formula  space group  functional  photon energy at which the absorption coefficient reaches 10 μm⁻¹ [eV]  reflectance at 589 nm [%]  n(589 nm)  extinction coefficient at 589 nm  n(193 nm)  extinction coefficient at 193 nm  experimental value
Ag1 Cs2 Cu1 Na4 O4  Cmmm  DD-RSH-CAM  5.607  8.075  1.794  0.000  2.406  0.531  -
Al12 Fe3 Ru1  Amm2  B1WC  1.570  44.69  4.664  1.284  1.495  2.913  -
Be4 O3 S1  Imma  MVS  7.243  9.504  1.891  0.000  2.257  0.036  -
ordered Rb0.5Cs0.5Au2P  F222  DFT-HSE06  2.008  36.81  3.915  0.792  1.428  1.057  -
Ca6 O8 Pt1  Fm-3m  DFT-PBEsol  3.739  14.44  2.226  0.003  1.410  0.668  -
Ag1 Cd1 Li1 S1 Se3 Si1  P1  GW (G0W0 from r2SCAN)  3.613  17.94  2.470  0.000  2.199  1.458  -
P1 Rh1 S1  P213  DFT-HSE06  2.720  35.96  3.995  0.000  2.095  2.170  -
ordered Al1.5Ga0.5GeO5  Pnn2  DFT-PBEsol  5.104  8.596  1.830  0.000  2.070  0.475  -
beta-cristobalite-type GeO2  I-42d  RS-DDH  8.268  4.221  1.517  0.000  1.641  0.000  GeO2 (amorphous): refractive index 1.607 (at 589 nm)
orthorhombic perovskite BiInO3  Pna21  DFT-PBEsol  3.031  21.95  2.763  0.000  1.918  1.591  -
ordered Sn0.4Ge0.6S0.2Te0.8  Cm  DFT-HSE06  1.336  57.02  5.107  3.200  1.214  1.900  -
As3 Be2 N1 Si2  C2  DFT-HSE06  2.982  28.19  3.263  0.029  2.460  2.629  -